Computed values

Q: What does r²SCAN give for Th(AsO4)F (C2/m) (at 300 K)?
A: The single-grain lattice thermal conductivity κl (a axis, 100 nm grain) is 2.7 W/(m·K).